{"formula": "B5 Ga1 N4 P2", "sg": "P-6m2", "xc": "r2SCAN+rVV10", "remark": "doubtful", "orientationally averaged effective hole mass (harmonic average) [mₑ]": 0.530}
{"formula": "CaSbSe3", "sg": "R-3", "case": "on the lattice of CaSbS3", "xc": "r2SCAN+D3(BJ)", "orientationally averaged effective hole mass (harmonic average) [mₑ]": 1.014}
{"formula": "ordered Ta0.5Nb0.5N", "sg": "Imm2", "case": "-3% isotropic strain within the (001) plane", "xc": "vdW-DF2", "remark": "doubtful: the gap is so narrow that the bands may be inverted", "orientationally averaged effective hole mass (harmonic average) [mₑ]": 0.825}
{"formula": "C4H10Cl2N10Zn", "sg": "C2/c", "case": "at 8 GPa", "xc": "HISS", "remark": "doubtful", "orientationally averaged effective hole mass (harmonic average) [mₑ]": 3.724}
{"formula": "CuZnHgBSe4", "sg": "I-4", "case": "-1% uniaxial strain along [100]", "xc": "DFT (PBEsol)", "orientationally averaged effective hole mass (harmonic average) [mₑ]": 0.157, "strain energy Es [meV per atom]": 0.377, "stress along the uniaxial loading direction (positive for tension) [GPa]": -0.566}
{"formula": "4H-ZnS", "case": "+5.4% [0001]/[1-100] shear strain", "expt.": "unstrained ZnS (phase not stated): hole mass 0.59 m_e", "xc": "vdW-DF2", "orientationally averaged effective hole mass (harmonic average) [mₑ]": 0.385, "strain energy Es [meV per atom]": 5.056, "τ_shear [GPa]": 1.378}
{"formula": "C3H5ClN2Se", "sg": "P2_1/c", "xc": "DFT (LDA)", "remark": "doubtful", "orientationally averaged effective hole mass (harmonic average) [mₑ]": 3.882}
{"formula": "C5H7N11O6", "sg": "P-1", "case": "at 2 GPa", "xc": "rVV10", "remark": "doubtful", "orientationally averaged effective hole mass (harmonic average) [mₑ]": 8.561}